DFT results

Calculations on LiSbO2 [P3m1] (at 4 GPa) with PBE+D3(BJ) (remark: doubtful) yield an electron band mass of 1.09 m_0.
With DFT (LDA), we obtain for indium scandium nitride (InScN2) [P3m1, trigonal] an electron band mass of 0.21 m_0.
With DFT (LDA), we obtain for hafnium silicate (HfSiO4) [P2, monoclinic] an electron band mass of 0.66 m_0.
With DFT (LDA), we obtain for magnesium germanium nitride (MgGeN2) [P3m1, trigonal] an electron band mass of 0.14 m_0.
Calculations on lanthanum hafnium oxide (La4Hf3O12) [R-3, rhombohedral] (using the La4Ti3O12 cell parameters) with TPSS yield an electron band mass of 1.26 m_0.
With DFT (PBE), we obtain for sodium yttrium zirconium oxide (NaYZr2O6) [Fm-3m, cubic] an electron band mass of 0.53 m_0.
Calculations on SnZnTeSe [R3m] with DFT (PBE) (remark: doubtful: the gap is so narrow that the bands may be inverted) yield an electron band mass of 0.11 m_0.
Calculations on lead cadmium sulfide (PbCdS2) [P3m1, trigonal] (at 1.5 gigapascals) with DFT (PBE) yield an electron band mass of 0.41 m_0.
Calculations on WSeS [P-6m2] (-1.2% biaxial strain in the (0001) plane) with PBE+D3(BJ) yield an electron band mass of 0.52 m_0.
Calculations on Zn7S3Se2Te2 [Imm2] with PBEsol+D3(BJ) yield an electron band mass of 0.10 m_0.
With DFT (PBEsol), we obtain for olivine lithium manganese phosphate ([001] axis strained uniaxially by -3%) (remark: not the ground state) an electron band mass of 2.39 m_0.
With DFT (LDA), we obtain for TiZrSi2O8 [I-4m2, tetragonal] (using the HfZrSi2O8 cell parameters) (remark: doubtful) an electron band mass of 3.59 m_0.